Calculated properties

formula & system & method & electron affinity [eV] \\
\hline
CdO & sheet & DFT (r2SCAN) & 4.01 \\
Sb2Se2Te & sheet, +2.25% uniaxial strain in its plane, at right angles to a shortest lattice vector & DFT (r2SCAN) & 4.82 \\